saddle point for S migration into the Si-terminated (111) surface of CoSi2, S areal density 2.0 nm⁻², path endpoints: lowest-energy subsurface sites ≤ 2.58 Å and 2.58–5.16 Å deep
functional: rev-vdW-DF2
remark: the saddle leads to a state with a displaced host atom
d_min(S–Si): 2.12 Å